Simulation summary

Q: What does SevenNet-l3i5 (machine-learned potential) give for Co2FeNi [Pmm2]?
A: The energy of mixing from CoNi and CoFe in the P-6m2 structure is 12.35 meV/atom.

Q: What does r²SCAN give for neutral Y(Sc) (site 1 of 2) in YSc7N8 [Fm-3m] (32-atom cell)?
A: The mean outward shift of the defect site's first shell of neighbours is 0.061 Å and the largest shift of a host atom is 0.069 Å.

Task: estimate the r²SCAN result for Hf(Ti) (next to 12 Co, 2 Ta and 2 Ti) in Ti2TaMoCo8 [Pmm2] (1 in 4) (remark: doubtful).
Answer: lattice constant a 4.746 Å, lattice constant b 4.764 Å, lattice constant c 6.733 Å, mean distance from the doped site to its 16 nearest neighbours 2.851 Å and change in volume per atom 1.213 %

Q: What does HSE06 give for Rb3O4F [I4/mmm] (remark: doubtful: it includes the strain energy of another functional's geometry)?
A: The energy of formation is -1.01 eV/atom.

Q: What does GGA-PBEsol give for Sr(Ce) in Mg2CeSi2 [P4/mmm] (25% Sr)?
A: The lattice constant a is 4.216 Å, the lattice constant c is 5.790 Å, the mean distance from the doped site to its 16 nearest neighbours is 3.411 Å and the change in volume per atom is 2.494 %.

Task: estimate the HISS+SOC result for Ta4ZnGaC2 [P-6m2].
Answer: density of states within about 0.2 eV of the Fermi level 0.308 states/eV per atom

Task: estimate the HSE06 result for CoNiCu3 [Imm2].
Answer: computed band gap 0.00 eV

Task: estimate the r2SCAN+rVV10 result for Fe substituting for Rh (10-fold site) in YRh4Ga6 [P-6m2] (1 in 12) (remark: doubtful: it includes the strain energy of another functional's geometry).
Answer: substitution energy 2.31 eV

Q: What does GGA-PBEsol give for the (100) surface of BaCu8P4 [P-1] (15.1 Å film)?
A: The surface energy is 1.11 J/m2.

Q: What does GGA-PBEsol give for MgSc4AgZn2 [C2/m]?
A: The density of states within about 0.4 eV of the Fermi level is 0.928 states/eV per atom.

Task: estimate the r²SCAN result for a (101) slab of RaZnPF [P4/nmm] (7.6 Å film).
Answer: surface energy 0.56 J/m2

Q: What does HSE12 give for ordered InP0.5As0.5 [Cm]?
A: The computed band gap is 1.09 eV.